Calculated properties

Task: estimate the rev-vdW-DF2 result for the band of the symmetric C-H stretch of CH3 bonded to N (mixed with the C-H stretch of CH3 bonded to N; 6 modes per cell) at the reacting site after the step Hf-O-H* + Hf(NMe2)4 → Hf-O-Hf(NMe2)3* + HNMe2 (earlier: HfCl4 binds at O-H and loses Cl as HCl, then H2O replaces the grafted group's Cl with OH, releasing HCl (three times)) on α-cristobalite SiO2(101) with 4.9 single silanols per nm² (1.6 nm² cell) (remark: the product may have lower forms).
Answer: bond length averaged over the stretching bonds 1.110 Å

Task: estimate the rev-vdW-DF2 result for the band of the Ge-Si stretch of SiH bonded to two Cl and Ge (one mode per cell) at the reacting site after the step SiHCl3(g) → SiHCl2* + Cl* (at two bonded surface atoms (bare Ge and bare Ge)) on otherwise H-terminated Si(110) (simulation cell of 1.3 nm²) (remark: the product may have lower forms).
Answer: bond length averaged over the stretching bonds 2.420 Å

Q: What does rev-vdW-DF2 give for the band of the C-H stretch of CH3 bonded to N (the 2nd highest in wavenumber of 7 such; 2 modes per cell) at the reacting site after the step Ta(NMe2)5 → Ta(NMe2)4* + NMe2* on clean (0001) surface of ruthenium (simulation cell of 1.0 nm²) (remark: the product may have lower forms)?
A: The bond length averaged over the stretching bonds is 1.097 Å.

Task: estimate the rev-vdW-DF2 result for the band of the C-H stretch of CH2 bonded to C and Ir (mixed with the antisymmetric C-H stretch of CH3 bonded to C; the higher in wavenumber of 2 such; one mode per cell) at the reacting site after the step ZnEt* → Zn* + Et* (earlier: ZnEt2 dissociates at its bond to Et) on bare Ir(111) (1.0 nm² cell) (remark: the product may have lower forms).
Answer: bond length averaged over the stretching bonds 1.105 Å

Task: estimate the rev-vdW-DF2 result for the band of the Ga-O stretch of OH bonded to Ga (one mode per cell) at the reacting site after the step O-SiH2(NEt2)* + H2O → O-SiH2(OH)* + HNEt2 (earlier: SiH2(NEt2)2 binds at O-H and loses NEt2 as HNEt2) on a-InGaZnO4 surface at a coverage of 6.9 OH/nm² (simulation cell of 1.2 nm²) (remark: one small patch, and a learned potential made the glass; the product may have lower forms).
Answer: bond length averaged over the stretching bonds 1.845 Å